formula & symmetry & case & method & remark & result \\
\hline
intermetallic Mg$_{2}$Cu$_{3}$Zn & No. 194 & neutral Mg-on-Zn antisite, 36-atom cell, chemical potentials of the pure elements & hybrid DFT (HSE06) & doubtful: it includes the strain energy of another functional's geometry & formation energy E$_{f}$ 0.6 eV \\
Ti3Sn2N5 & C2/m & (100) surface, 5.0 Å film & DFT (PBEsol) & - & vacuum work function 3.8 eV \\
HgF2 & Fm-3m & Zn substituting for Hg, 1 in 16 & DFT (r2SCAN) & - & substitutional energy -2.4 eV \\
intermetallic Ti$_{2}$MoFe & No. 123 & - & PET-OMat-S (machine-learned potential) & - & single-crystal elastic constant C44 43.45 GPa; VRH Poisson's ratio 0.367; aggregate compressional wave velocity V$_{P}$ 5.817 km/s; transverse sound velocity v$_{t}$ of the polycrystalline aggregate 2.663 km/s; Debye temperature (elastic) 366.9 K \\
PbPo & Fm-3m & - & vdW-DF-cx & - & calculated widest band gap in the vicinity of the Fermi level 0.426 eV; calculated occupied-unoccupied gap 0.426 eV \\
Cd$_{3}$Ga$_{2}$GeO$_{8}$ & No. 8 & neutral O vacancy defect (site 7 of 8), simulation box of 28 atoms & TASK & - & calculated widest band gap in the vicinity of the Fermi level 1.384 eV; calculated occupied-unoccupied gap 1.384 eV \\
intermetallic Ca$_{6}$Zn$_{5}$Sn & No. 71 & (001) surface, t$_{film}$ = 7.7 Å & OFR2 & doubtful: it includes the strain energy of another functional's geometry & surface formation energy 0.8 J/m² \\
In2Ga4PAs5 & Cm & neutral As vacancy (site 5 of 5), 36-atom cell, from the pure elements & hybrid DFT (HSE06) & doubtful: it includes the strain energy of another functional's geometry & formation energy E$_{f}$ 3.2 eV \\